Calculated properties

[r2SCAN meta-GGA] Ni₃₁Si₁₂(10-10) (P321), top layer Ni, then Ni₂Si: E_vac − E_F = 4.9 eV